intermediate of the gas-phase ligand exchange Rh(hfac)(CO)2 + AlH(CH3)2 → RhH(CO)2 + Al(hfac)(CH3)2, singlet, with both the old and the new bonds; hfac: hexafluoroacetylacetonate | ωB97X-D3(BJ) | Rh–O separation for the bond that undergoes scission in the reaction: 2.09 Å | Mayer bond order of the reaction's scissile Rh–O bond: 0.27 | Al–H separation for the bond that undergoes scission in the reaction: 1.88 Å | Mayer bond order of the reaction's scissile Al–H bond: 0.27 | Rh–H distance (bond formed in the reaction): 1.63 Å | MBO of the Rh–H bond that forms in the reaction: 0.64